Simulation summary

compound; space group; method; remark; formation energy [eV per atom]
Ca2CdSeO6; R-3; DFT-LDA; -; -2.07
monoclinic AsIn4N2P; Cm; r²SCAN; -; -0.05
Ti3Ru4Al; Pmmm; HSE; doubtful: it includes the strain energy of another functional's geometry; -1.02
monoclinic AsBa2Br2SbSr2; P2/m; PET-MAD-S 1.6 (machine-learned potential); -; -1.86